DFT results

Compound & Space group & System & Theory & Remark & Result \\
\hline
W3Mo3RuIr & R3 & - & PBEsol & - & density of states within about 0.4 eV of the Fermi level 1.002 states/eV per atom \\
hexagonal Ta$_4$AlC$_3$ & No. 194 & - & vdW-DF-cx & - & density of states within about 0.4 eV of the Fermi level 0.303 states/eV per atom \\
cubic MgZrPtPd & No. 216 & substitutional zinc on the magnesium site, 1 in 8 & r2SCAN+SOC & - & density of states within about 0.4 eV of the Fermi level 0.555 states/eV per atom \\
monoclinic Ir$_3$RhSi$_4$ & No. 6 & - & PBEsol & - & density of states within about 0.4 eV of the Fermi level 0.357 states/eV per atom \\
L21 NbRu$_2$Al & - & substitutional cadmium on the ruthenium site, 1 in 16 & r2SCAN & - & density of states within about 0.4 eV of the Fermi level 0.175 states/eV per atom \\
Ti3Mn2 & P4/mmm & - & PBEsol & - & density of states within about 0.4 eV of the Fermi level 1.282 states/eV per atom; spin polarisation near the Fermi level -17.51 %; largest spin moment on one atom 0.782 μB \\
trigonal In$_4$N$_3$P & No. 156 & substitutional tin on the indium site (site 2 of 4), 1 in 16 & r2SCAN-L & - & density of states within about 0.4 eV of the Fermi level 0.092 states/eV per atom \\
cubic HfIrCuAl & No. 216 & - & mBEEF & - & density of states within about 0.4 eV of the Fermi level 0.533 states/eV per atom \\
orthorhombic ScCoRhSn & No. 47 & - & r2SCAN+rVV10 & - & density of states within about 0.4 eV of the Fermi level 0.306 states/eV per atom; spin polarisation near the Fermi level 26.99 %; largest spin moment on one atom 1.309 μB; energy of mixing from ScCo2Sn and ScRh2Sn in the P4/mmm structure -2.243 meV/atom \\
1T-TaS$_2$ & - & substitutional platinum on the tantalum site, 1 in 9 & optB88-vdW & - & density of states within about 0.4 eV of the Fermi level 0.461 states/eV per atom \\
A15 Nb$_3$Ge & No. 223 & substitutional magnesium on the niobium site, 8.33% Mg & r2SCAN+D3(BJ) & - & density of states within about 0.4 eV of the Fermi level 0.768 states/eV per atom \\
Pt5Se4 & P21/c & - & MS-PBEl & - & density of states within about 0.4 eV of the Fermi level 0.315 states/eV per atom \\
tetragonal Mg$_9$In$_2$Al & No. 123 & substitutional calcium on the magnesium site (site 1 of 4), 1 in 36 & HSE12 & - & density of states within about 0.4 eV of the Fermi level 0.343 states/eV per atom \\
tetragonal Ca$_4$Ag$_3$Bi$_8$ & No. 115 & neutral missing bismuth atom (site 1 of 4), 30-atom cell & PBEsol & - & density of states within about 0.4 eV of the Fermi level 0.510 states/eV per atom \\
tetragonal WRu$_3$Si$_2$ & No. 123 & substitutional germanium on the silicon site, 5.56% Ge & r2SCAN & doubtful & density of states within about 0.4 eV of the Fermi level 0.395 states/eV per atom \\
Hf4ZnInN2 & P-6m2 & neutral Zn-on-In antisite, 32-atom cell & PBEsol & - & density of states within about 0.4 eV of the Fermi level 0.344 states/eV per atom \\